Compound & Space group & Case & Functional & Remark & Surface energy [J/m²] \\
\hline
Ag$_{2}$Y$_{4}$Sb & I$\bar{4}$2d & (211) surface & r²SCAN+rVV10 & - & 1.2 \\
Zn$_{8}$Be$_{8}$Ge$_{15}$WN$_{32}$ & P$\bar{4}$ & (112) surface & r2SCAN & - & 2.0 \\
VCr$_{3}$O$_{6}$ & R$\bar{3}$ & (10$\bar{1}$7) surface & r²SCAN+U & - & 1.8 \\
Ag5CdBeAl5Te12 & C2 & (001) surface & r2SCAN & - & 0.3 \\
SnBa$_{3}$Si$_{3}$Se & R3c & (01$\bar{1}$2) surface & r²SCAN+rVV10 & may be polar & 0.7 \\
NdNaSe$_{2}$ & R$\bar{3}$m & (10$\bar{1}$4) surface & r²SCAN+rVV10 & - & 0.5 \\
OsNb$_{3}$N & Im$\bar{3}$ & (301) surface & r2SCAN & - & 2.4 \\
C15 ZrZn2 & Fd-3m & (211) surface & r2SCAN & - & 1.7 \\
Ru4ZnSi3 & P4/mmm & (112) surface & r2SCAN & - & 2.0 \\
Zn$_{2}$BiLi$_{3}$O$_{6}$ & Fddd & (103) surface & r²SCAN+rVV10 & - & 1.0 \\
Al$_{26}$Pt$_{9}$Li$_{12}$Si & P$\bar{3}$m1 & (11$\bar{2}$0) surface & r²SCAN+rVV10 & - & 1.1 \\
NbK$_{2}$O$_{3}$Cl & I4mm & (110) surface & r2SCAN & may be polar & 1.6 \\
Be$_{2}$ZnO$_{3}$ & I$\bar{4}$m2 & (100) surface & r2SCAN & - & 1.3 \\
ordered Hf$_{0.5}$Ti$_{0.5}$Se$_{1.5}$S$_{0.5}$ & Pm & (010) surface & r2SCAN & - & 0.5 \\
W$_{3}$Al$_{2}$N$_{6}$ & Cm & (010) surface & r2SCAN & - & 2.5 \\
ordered Na$_{0.5}$Li$_{0.5}$ScTe$_{2}$ & P$\bar{3}$m1 & (10$\bar{1}$2) surface & r²SCAN+rVV10 & - & 0.5 \\
ZrMg$_{3}$Ca$_{6}$Li$_{2}$S$_{12}$ & Cm & (10$\bar{2}$) surface & r²SCAN+rVV10 & - & 0.6 \\
AlGd$_{3}$O & Pm$\bar{3}$m & (221) surface & r2SCAN & - & 1.2 \\
Rh$_{3}$Co$_{3}$Nb$_{2}$ & Im$\bar{3}$m & (111) surface & r2SCAN & - & 2.3 \\
Tc$_{2}$Mo$_{2}$C$_{3}$ & P$\bar{6}$m2 & (10$\bar{1}$0) surface & r2SCAN & - & 3.4 \\
Ca2Y3Ge3 & P63/mcm & (0001) surface & PBEsol & - & 0.9 \\
Ga$_{4}$Ag$_{4}$HfSc$_{7}$ & P$\bar{4}$3m & (221) surface & r2SCAN & - & 1.5 \\
SrCN$_{2}$ & P6$_{3}$/mmc & (21$\bar{3}$0) surface & r2SCAN & - & 0.6 \\
Rb2InAsTe & Pbcm & (110) surface & r²SCAN+rVV10 & - & 0.3 \\
TeF$_{6}$ & R$\bar{3}$ & (2$\bar{1}$$\bar{1}$6) surface & r²SCAN+rVV10 & - & 0.1 \\
Rh$_{3}$Gd & R$\bar{3}$m & (10$\bar{1}$0) surface & r2SCAN & - & 1.9 \\
Pt$_{2}$Pd$_{3}$Ni & P4/mmm & (102) surface & r2SCAN & - & 1.8 \\
Pt$_{3}$W & C2/m & (31$\bar{2}$) surface & r2SCAN & - & 2.2 \\
S3O9 & R3m & (02-21) surface & r2SCAN & - & 0.0 \\
Cs$_{8}$N$_{21}$OH & Pmm2 & (001) surface & r2SCAN & - & 0.2 \\
Al$_{7}$Ga$_{8}$Cu$_{16}$LaTe$_{32}$ & P$\bar{4}$ & (101) surface & r2SCAN & - & 0.4 \\
α-Cu$_{2}$BaSe$_{2}$ & - & (210) surface & r2SCAN & - & 0.5 \\